First-principles data

amorphous ternary oxide containing indium and zinc in a mole ratio of 1 to 1, O atom (bonded to 1 In and 3 Zn; 2.84 Å from the defect) at an O vacancy holding one H (charge +1; as H on metal; the missing O was bonded to 1 In and 3 Zn; nearest metals Zn at 1.9 Å, Zn at 2.0 Å, Zn at 2.1 Å, Zn at 2.7 Å and In at 3.0 Å) by HSE06 on r2SCAN geometries (remark: such values missed their lab check; a learned potential made the glass; includes a lasting rearrangement of the glass) -> ¹⁷O QCC (C_Q) 3.05 MHz
surface reaction SiHN(C(CH$_3$)(NCH$_3$))(CH$_3$)(ads) → Me-amd(ads) + SiH(ads) on Rh(111), Me-amd: N,N'-dimethylacetamidinate by RPBE//rev-vdW-DF2 (remark: not checked against measurements) -> reaction energy relative to isolated adsorbed species, without coadsorbate interactions -0.24 eV
B3-type Al$_{0.75}$Sc$_{0.25}$N with B at 4.17% cation-site occupancy, no applied stress, one SQS realization with cell contents Al$_{34}$Sc$_{12}$B$_2$N$_{48}$ by r2SCAN+rVV10 (remark: not checked against measurements) -> a lattice parameter 4.460 Å
gas-phase dissociative ionization e⁻ + InHEt2 → InHEt + C2H5⁺ + 2 e⁻ by B2GP-PLYP-D3(BJ)//ωB97X-D3(BJ) (remark: not checked against measurements) -> thermochemical threshold E$_{th}$(0 K) 10.50 eV
c-In$_2$O$_3$, substitutional Li impurity at the In site (Li$_{\mathrm{In}}$), In(C2) site, q = -2 by HSE06 hybrid DFT (remark: rough, as an atom is too loosely held to be harmonic) -> force constant k of the Li–O stretch (2 nearest O atoms) 0.3 eV/Å², Li–O bond-stretching force constant k (3rd–4th closest O atoms) -1.0 eV/Å², bond-stretching force constant k between Li and its 5th through 6th closest O atoms -1.0 eV/Å²
amorphous SiO$_2$ with 4.1×10¹⁴ OH/cm², reaction OH* + tBuCOOH → O2CtBu* + H2O (tBuCOOH = pivalic acid), A = 1.45 nm², P = 10 Pa by transition-state theory on ωB97M-V//r2SCAN+rVV10 (remark: r2SCAN+rVV10 missed its lab check on sticking probabilities; one patch of a glass that a learned potential made; the saddle covers only part of the step; the slab has a lower form) -> log10 of the net turnover frequency in s⁻¹ at 150 °C, neglecting competing reactions -2.1, log10 of the net turnover frequency in s⁻¹ at 250 °C, neglecting competing reactions -1.8, log10 of the net turnover frequency in s⁻¹ at 350 °C, neglecting competing reactions -1.8, log10 of the net turnover frequency in s⁻¹ at 450 °C, neglecting competing reactions -1.8
LuZn$_2$ in Imma, r2SCAN-optimized geometry with lattice parameters a < b < c by r2SCAN+SOC -> a-axis ρ₀λ figure of merit in the constant-mean-free-path approximation 11.8 ×10⁻¹⁶ Ω m², ρλ along the b axis at constant λ 13.5 ×10⁻¹⁶ Ω m², (ρ₀λ)_c, constant mean free path 17.4 ×10⁻¹⁶ Ω m², resistivity times electron mean free path (same λ for all states, from the directional mean of the conductivity) 13.9 ×10⁻¹⁶ Ω m²
gaseous Ir(CO)(N2)⁺, triplet, cation of: carbonyl(dinitrogen)iridium by r2SCAN-D4//ωB97X-D3(BJ) (remark: the singlet is spin-contaminated, so the true gap is probably about twice this) -> singlet–triplet splitting ΔE$_{ST}$ (singlet minus triplet, no ZPE) 0.23 eV
CoSi2 in Fm-3m, Mg on Co's site, rich limits set by the pure elements or spontaneous vacancies, ignoring other compounds by r2SCAN meta-GGA (remark: not checked against measurements) -> dissolution energy of Mg from bulk Mg (Co-rich) 3.60 eV, dissolution energy of Mg from bulk Mg (Si-rich) 2.37 eV
a shorted capacitor of polar (Pca21) Hf0.5Zr0.5O2 (001) between Mo(110) electrodes, 8 cation planes thick, ordered alloy, bcc Mo strained to fit the film, abrupt single-domain model, polarization counted from cubic fluorite, polarized from bottom to top, with one O vacancy between cation planes 2 and 3 from the bottom, on a site that is fourfold in the bulk, one per 79 Å², neutral cell, planes counted from the interface that the polarization points away from by r2SCAN+rVV10 (remark: not checked against measurements) -> average cation Bader charge in cation layer 7 2.66 e, average cation Bader charge in cation layer 8 2.27 e
gas-phase oxidative addition of HCl to CuI to form CuHClI by transition-state theory with Eckart tunneling on PBE0-D3(BJ)//ωB97X-D3(BJ) (remark: the same calculation in ωB97M-V missed its lab check on rates; needs a change of spin, so may be far slower; may be far slower at low pressure; a path in another spin may be far faster) -> log10 k$_{HPL}$ (triplet pathway, T = 100 °C, k in cm³/molecule/s) -41.6, log10 k$_{HPL}$ (triplet pathway, T = 200 °C, k in cm³/molecule/s) -35.2, log10 k$_{HPL}$ (triplet pathway, T = 300 °C, k in cm³/molecule/s) -30.9, log10 k$_{HPL}$ (triplet pathway, T = 400 °C, k in cm³/molecule/s) -27.9
a-InGaZnO$_4$, Ga atom (bonded to 4 O; 3.85 Å from the defect) at an O vacancy holding one H (charge +1; as H on metal; the missing O was bonded to 2 Ga and 1 Zn; nearest metals Ga at 1.8 Å, Zn at 1.8 Å, Ga at 2.9 Å, Zn at 3.8 Å and Ga at 3.9 Å) by HSE06 on r2SCAN geometries (remark: such values missed their lab check; a learned potential made the glass) -> ⁷¹Ga QCC (C_Q) 11.6 MHz